PbTaO$_3$ [Pm-3m, cubic]
functional: LDA
remark: without LO-TO splitting
top zone-centre optical mode: 593 cm⁻¹

LaSc2Ga2 [I4/mmm]
functional: HSE
remark: without LO-TO splitting
top zone-centre optical mode: 237 cm⁻¹

antifluorite dimagnesium germanide
functional: PET-OMAD-S (machine-learned potential)
remark: without LO-TO splitting
top zone-centre optical mode: 249 cm⁻¹

GeF4 [I-43m], at 2 GPa
functional: r²SCAN+D3(BJ)
remark: without LO-TO splitting
top zone-centre optical mode: 758 cm⁻¹

VMoF$_6$ [R-3, rhombohedral]
functional: LDA+U
remark: doubtful: it relaxed to a cell whose proportions differ from the given one's by over 8%; without LO-TO splitting
top zone-centre optical mode: 545 cm⁻¹

ScGa5N6 [P3m1]
functional: PET-MAD-S 1.6 (machine-learned potential)
remark: without LO-TO splitting
top zone-centre optical mode: 738 cm⁻¹

LaCu$_4$In [F-43m, cubic], biaxially strained by +1% in the (001) plane
functional: GGA-PBEsol
remark: without LO-TO splitting
top zone-centre optical mode: 223 cm⁻¹

La$_6$BiPSe$_4$ [C2/m, monoclinic]
functional: r²SCAN
remark: without LO-TO splitting
top zone-centre optical mode: 234 cm⁻¹

PtCd$_5$ [P-6m2, hexagonal]
functional: PET-OMat-S (machine-learned potential)
remark: without LO-TO splitting
top zone-centre optical mode: 163 cm⁻¹

RbPbIrH$_6$ [F-43m, cubic]
functional: vdW-DF-cx
remark: without LO-TO splitting
top zone-centre optical mode: 1965 cm⁻¹

cubic spinel Ge$_2$SiN$_4$, biaxially strained by +2% in the (111) plane
functional: r²SCAN
remark: without LO-TO splitting
top zone-centre optical mode: 840 cm⁻¹

RbKGaF$_5$ [Pmmm, orthorhombic]
functional: GGA-PBEsol
remark: without LO-TO splitting
top zone-centre optical mode: 507 cm⁻¹

Ta2Ge [I4/mcm]
functional: PET-OMAD-S (machine-learned potential)
remark: without LO-TO splitting
top zone-centre optical mode: 302 cm⁻¹

NaMg2AlS4 [I-42m], +2.4% biaxial strain in the (100) plane
functional: r²SCAN+D3(BJ)
remark: without LO-TO splitting
top zone-centre optical mode: 441 cm⁻¹

ZrPtPdZn [F-43m, cubic]
functional: GGA-PBEsol
remark: without LO-TO splitting
top zone-centre optical mode: 190 cm⁻¹

Sn6SeTe5 [C2/m]
functional: PET-OMAD-S (machine-learned potential)
remark: without LO-TO splitting
top zone-centre optical mode: 127 cm⁻¹